First-principles data

According to DFT-HSE06, CsAlMo2O8 in P-3m1, no. 164 has a calculated direct gap Eg^dir of 5.59 eV, a crystallographic density Dx of 3.56 g/cm^3 and a decomposition energy ΔEd (compound minus competing phases) of -29 meV atom⁻¹.